Within hybrid DFT (HSE06), intermetallic PdNiCu4 [P4/mmm] is found to have a lowest zone-center optical phonon frequency (negative if imaginary) of 95.82 cm-1.
Within MACE-MPA-0 (machine-learned potential), intermetallic Mn2FeAl [P4/mmm] (remark: doubtful: it relaxed to a cell whose proportions differ from the given one's by over 8%) is found to have a lowest zone-center optical phonon frequency (negative if imaginary) of 127.2 cm-1.
intermetallic HfPd [Cmcm] was studied in DFT (r2SCAN), where its lowest zone-center optical phonon frequency (negative if imaginary) equals 87.85 cm-1.
titanium diselenide [Pbcn] (-0.8% biaxial strain in the (001) plane) was studied in PET-OMAD-S (machine-learned potential), where its lowest zone-center optical phonon frequency (negative if imaginary) equals 67.95 cm-1.
lithium indium gallium oxide (Li2InGaO4) [I-4] was studied in hybrid DFT (HSE06), where its lowest zone-center optical phonon frequency (negative if imaginary) equals 163.4 cm-1.
barium strontium cadmium sulfide (Ba2SrCdS4) [Cmmm] was studied in DFT-PBEsol, where its lowest zone-center optical phonon frequency (negative if imaginary) equals -59.70 cm-1.
intermetallic Ni2AgSn [Cmcm] was studied in MACE-MPA-0 (machine-learned potential), where its lowest zone-center optical phonon frequency (negative if imaginary) equals 59.14 cm-1.
Within PET-OMAD-S (machine-learned potential), titanium niobium nitride (TiNb2N3) [Cm] is found to have a lowest zone-center optical phonon frequency (negative if imaginary) of 217.2 cm-1.
Within hybrid DFT (HSE06), barium tin zinc antimonide (BaSnZnSb2) [Cmc21] is found to have a lowest zone-center optical phonon frequency (negative if imaginary) of 43.30 cm-1.
Ta4W2Ti3 [P-3m1] was studied in EAM (force field), where its lowest zone-center optical phonon frequency (negative if imaginary) equals 69.69 cm-1.
barium tungsten selenide (BaW2Se6) [C2/m] was studied in PET-MAD-S 1.6 (machine-learned potential), where its lowest zone-center optical phonon frequency (negative if imaginary) equals 28.83 cm-1.
intermetallic NiPtAl2 [P4/mmm] was studied in rVV10, where its lowest zone-center optical phonon frequency (negative if imaginary) equals 95.87 cm-1.
strontium tin telluride (Sr4SnTe5) [R-3m] was studied in MACE-MPA-0 (machine-learned potential), where its lowest zone-center optical phonon frequency (negative if imaginary) equals 28.18 cm-1.
tantalum selenide (Ta2Se3) [P21/m] (+2.4% biaxial strain in the (100) plane, other dimensions held) was studied in DFT (r2SCAN), where its lowest zone-center optical phonon frequency (negative if imaginary) equals 60.39 cm-1.
intermetallic ZrTaFe2 [P4/mmm] was studied in DFT (r2SCAN), where its lowest zone-center optical phonon frequency (negative if imaginary) equals 101.0 cm-1.
boron nitride [Fmm2] (+5.4% shear strain between [001] and [010]) was studied in r2SCAN+rVV10, where its lowest zone-center optical phonon frequency (negative if imaginary) equals 767.5 cm-1.